Crystal, Space group, Case, Theory, Remark, Result
an O vacancy in amorphous In-Ga oxide (In:Ga = 1:5), -, 180-atom sample no. 1, HISS + transition-state theory with r2SCAN prefactors, a learned potential made the glass; not checked against measurements, "log10 of the defect's diffusivity in cm²/s (at 100 °C, Fermi level at the conduction band minimum, with trapping at charge 0) -32.2; log10 of the defect's diffusivity in cm²/s (at 200 °C, Fermi level at the conduction band minimum, with trapping at charge 0) -25.6; log10 of the defect's diffusivity in cm²/s (at 300 °C, Fermi level at the conduction band minimum, with trapping at charge 0) -21.3; log10 of the defect's diffusivity in cm²/s (at 400 °C, Fermi level at the conduction band minimum, with trapping at charge 0) -18.3"
"antipolar orthorhombic Hf₀.₅Zr₀.₅O₂ (Pbca) with 6.25 cat.% La, 3.12 cat.% Si and charge-compensating oxygen vacancies (1.56% of O sites)", -, "fully relaxed, single Zr₁₅Hf₁₄La₂SiO₆₃ SQS", r2SCAN meta-GGA, not checked against measurements, shortest edge of the pseudocubic cell 5.056 Å; middle edge of the pseudocubic cell 5.126 Å; longest edge of the pseudocubic cell 5.256 Å
dissociation of adsorbed O₂ into 2 adsorbed O atoms on Al/Rh-terminated RhAl(110), -, -, RPBE//rev-vdW-DF2, it probably has a faster way to split, activation barrier from the adsorbed reactant 0.03 eV; energy of the transition state relative to the gas-phase reactant -0.67 eV
cluster of 2 In atoms on Ru(0001), -, "most stable cluster geometry obtained, surface reaction not included", GGA-PBEsol, the same calculation in r2SCAN+rVV10 missed its lab check, binding energy per atom against isolated adatoms (positive if bound) 0.03 eV; energy to detach one atom as an isolated adatom 0.07 eV; binding energy per atom against free atoms (positive if bound) 3.55 eV
the aqueous cleavage of the Si-Ge bond of SiH2(GeH3)-GeH3 (a cluster model of SiGe) by H3PO4, -, "3 further explicit waters, etchant at 1 mol/L, direct path with no adduct", ωB97M-V/C-PCM//B3LYP-D4, this method missed its lab check, "Gibbs energy of the reactant complex relative to the separated reactants (25 °C) 38.9 kJ/mol; Gibbs energy of the first transition state relative to the separated reactants (Si-O forms and Si-Ge breaks, 25 °C) 119.5 kJ/mol; Gibbs energy of the intermediate relative to the separated reactants (with the bond broken and a new group on the center, 25 °C) 111.9 kJ/mol; Gibbs energy of the product complex relative to the separated reactants (25 °C) -24.7 kJ/mol"
the reactant complex of the gas-phase protolysis TiI4 + HN(CH3)2 → Ti(N(CH3)2)I3 + HI, -, singlet, ωB97M-V//ωB97X-D3(BJ), not checked against measurements, enthalpy at 298 K relative to the separated reactants -70.9 kJ/mol
yttrium aluminum nitride YAl₃N₄, "Cm, No. 8", "ruthenium atom occupying an aluminum lattice site, alloy with ordered site occupancy, 2a crystallographic site with 4 adjacent nitrogen atoms, 1.95 Å away on average", DD-RSH-CAM, -, "distance from the Ru atom to its nearest neighbour, N (charge +3) 1.82 Å; displacement of the Ru atom from the lattice site (charge +3) 0.18 Å; distance from the Ru atom to its nearest neighbour, N (charge +2) 1.89 Å; displacement of the Ru atom from the lattice site (charge +2) 0.18 Å; distance from the Ru atom to its nearest neighbour, N (charge +1) 1.93 Å; displacement of the Ru atom from the lattice site (charge +1) 0.15 Å"
bare Cu(111), -, "C atom (bonded to H and 2 C; one of 3 alike) of intact adsorbed pyridine, coverage 1.14 per nm²", r2SCAN+rVV10, -, bond length C-H 1.08 Å; shortest bond length C-C 1.38 Å; longest bond length C-C 1.39 Å; height above the adsorbate-free surface's top heavy atom 4.3 Å